Calculated properties

ωB97X-D3(BJ) run on gaseous BaCl2, name: barium dichloride finished: Ba-Cl distance (center to ligand) = 2.706 Å, Cl-Ba-Cl angle = 130 degrees